First-principles data

compound, symmetry, method, result
Ce2Tl3RbSe6, C2/m, r²SCAN+rVV10, mean Bader basin volume (Rb) 27.1 Å³; mean Bader basin volume (Tl) 32.4 Å³; mean Bader basin volume (Ce) 20.1 Å³; mean Bader basin volume (Se) 35.2 Å³
Rh4MgLa, F-43m, DFT-r2SCAN, mean Bader basin volume (La) 19.6 Å³; mean Bader basin volume (Mg) 6.5 Å³; mean Bader basin volume (Rh) 19.8 Å³
BiBa2Te, Cmcm, r²SCAN+rVV10, mean Bader basin volume (Ba) 30.7 Å³; mean Bader basin volume (Bi) 52.1 Å³; mean Bader basin volume (Te) 57.4 Å³
Sr3Ni2Cu2P4, P-3m1, DFT-r2SCAN, mean Bader basin volume (Sr) 18.1 Å³; mean Bader basin volume (Ni) 14.3 Å³; mean Bader basin volume (Cu) 16.3 Å³; mean Bader basin volume (P) 23.9 Å³
Ir5Ba6O16, Cmce, DFT-r2SCAN, mean Bader basin volume (Ba) 23.0 Å³; mean Bader basin volume (Ir) 11.8 Å³; mean Bader basin volume (O) 12.8 Å³
milotaite (PdSbSe), -, DFT-r2SCAN, mean Bader basin volume (Pd) 18.6 Å³; mean Bader basin volume (Sb) 22.8 Å³; mean Bader basin volume (Se) 23.8 Å³
HfRh2Sr4O9, P321, DFT-r2SCAN, mean Bader basin volume (Sr) 16.3 Å³; mean Bader basin volume (Rh) 11.6 Å³; mean Bader basin volume (Hf) 11.0 Å³; mean Bader basin volume (O) 13.5 Å³
KNp3O9, P1, r²SCAN+U, mean Bader basin volume (K) 22.3 Å³; mean Bader basin volume (Np) 14.8 Å³; mean Bader basin volume (O) 17.0 Å³
In12MgLa3, P4/mmm, DFT-r2SCAN, mean Bader basin volume (La) 24.0 Å³; mean Bader basin volume (Mg) 7.9 Å³; mean Bader basin volume (In) 28.5 Å³
Fe4ZrB, P6/mmm, DFT-r2SCAN, mean Bader basin volume (Zr) 14.0 Å³; mean Bader basin volume (Fe) 12.6 Å³; mean Bader basin volume (B) 9.1 Å³
CaLaCu4, Immm, DFT-r2SCAN, mean Bader basin volume (Ca) 14.2 Å³; mean Bader basin volume (La) 22.8 Å³; mean Bader basin volume (Cu) 20.8 Å³
La4MgRu, F-43m, DFT-r2SCAN, mean Bader basin volume (La) 30.4 Å³; mean Bader basin volume (Mg) 30.4 Å³; mean Bader basin volume (Ru) 30.1 Å³
C9H12N2O2S, P2_1, r²SCAN+rVV10, mean Bader basin volume (C) 10.0 Å³; mean Bader basin volume (H) 5.9 Å³; mean Bader basin volume (O) 18.0 Å³; mean Bader basin volume (N) 14.3 Å³; mean Bader basin volume (S) 4.3 Å³
C11H8N3NiS4, P-1, r²SCAN+rVV10, mean Bader basin volume (Ni) 14.1 Å³; mean Bader basin volume (C) 11.0 Å³; mean Bader basin volume (N) 19.0 Å³; mean Bader basin volume (H) 5.6 Å³; mean Bader basin volume (S) 27.7 Å³
Sn2CaS3, P2_1/m, DFT-r2SCAN, mean Bader basin volume (Ca) 14.0 Å³; mean Bader basin volume (Sn) 23.9 Å³; mean Bader basin volume (S) 29.6 Å³
AlGaSr3Ge2, Imm2, DFT-r2SCAN, mean Bader basin volume (Sr) 21.7 Å³; mean Bader basin volume (Ga) 29.2 Å³; mean Bader basin volume (Al) 17.9 Å³; mean Bader basin volume (Ge) 41.4 Å³
GaH2P3O10·2H2O, P2/c, r²SCAN+rVV10, mean Bader basin volume (Ga) 6.5 Å³; mean Bader basin volume (H) 1.8 Å³; mean Bader basin volume (P) 2.8 Å³; mean Bader basin volume (O) 16.3 Å³
AlAu3Sr2, Fmmm, DFT-r2SCAN, mean Bader basin volume (Sr) 19.4 Å³; mean Bader basin volume (Au) 33.6 Å³; mean Bader basin volume (Al) 14.7 Å³
CsC2N2I3, Pmmn, r²SCAN+rVV10, mean Bader basin volume (Cs) 38.3 Å³; mean Bader basin volume (C) 12.6 Å³; mean Bader basin volume (N) 23.1 Å³; mean Bader basin volume (I) 44.2 Å³
Cs2In4O7, P-31m, DFT-r2SCAN, mean Bader basin volume (Cs) 28.1 Å³; mean Bader basin volume (In) 13.2 Å³; mean Bader basin volume (O) 14.7 Å³
HfTiNi2, R-3m, DFT-r2SCAN, mean Bader basin volume (Hf) 14.4 Å³; mean Bader basin volume (Ti) 10.5 Å³; mean Bader basin volume (Ni) 17.5 Å³
CrTiBr6, C2/c, r²SCAN+U+rVV10, mean Bader basin volume (Cr) 10.1 Å³; mean Bader basin volume (Ti) 10.2 Å³; mean Bader basin volume (Br) 33.6 Å³
RhNiMn2N, P4/mmm, DFT-r2SCAN, mean Bader basin volume (Mn) 9.8 Å³; mean Bader basin volume (Ni) 10.7 Å³; mean Bader basin volume (Rh) 18.8 Å³; mean Bader basin volume (N) 8.6 Å³
La3RhPd2In2Sn, Amm2, DFT-r2SCAN, mean Bader basin volume (La) 22.7 Å³; mean Bader basin volume (Rh) 22.6 Å³; mean Bader basin volume (Pd) 25.9 Å³; mean Bader basin volume (In) 23.6 Å³; mean Bader basin volume (Sn) 25.0 Å³
InAgRb2Cl6, R-3, r²SCAN+rVV10, mean Bader basin volume (Rb) 28.6 Å³; mean Bader basin volume (Ag) 18.2 Å³; mean Bader basin volume (In) 13.5 Å³; mean Bader basin volume (Cl) 30.7 Å³
In2Zn2Mg2Ca, R-3m, DFT-r2SCAN, mean Bader basin volume (Ca) 15.4 Å³; mean Bader basin volume (Mg) 9.0 Å³; mean Bader basin volume (Zn) 24.5 Å³; mean Bader basin volume (In) 39.0 Å³
Ti3O7H2, C2/m, r²SCAN+rVV10, mean Bader basin volume (Ti) 7.1 Å³; mean Bader basin volume (O) 15.2 Å³; mean Bader basin volume (H) 2.0 Å³
C7H5ONS, P21, r²SCAN+rVV10, mean Bader basin volume (C) 10.1 Å³; mean Bader basin volume (H) 5.8 Å³; mean Bader basin volume (O) 13.6 Å³; mean Bader basin volume (N) 13.3 Å³; mean Bader basin volume (S) 31.3 Å³
AuPd5Mn4, C2/m, DFT-r2SCAN, mean Bader basin volume (Mn) 11.3 Å³; mean Bader basin volume (Pd) 17.2 Å³; mean Bader basin volume (Au) 19.4 Å³
C12H11ClN4O, P-1, r²SCAN+rVV10, mean Bader basin volume (C) 9.4 Å³; mean Bader basin volume (H) 5.7 Å³; mean Bader basin volume (O) 17.8 Å³; mean Bader basin volume (N) 13.8 Å³; mean Bader basin volume (Cl) 28.5 Å³
In4Ir2La3, P-6, DFT-r2SCAN, mean Bader basin volume (La) 22.8 Å³; mean Bader basin volume (Ir) 27.4 Å³; mean Bader basin volume (In) 25.4 Å³
Rb4YPu3O12, Immm, r²SCAN+U, mean Bader basin volume (Rb) 22.1 Å³; mean Bader basin volume (Y) 12.9 Å³; mean Bader basin volume (Pu) 14.2 Å³; mean Bader basin volume (O) 14.6 Å³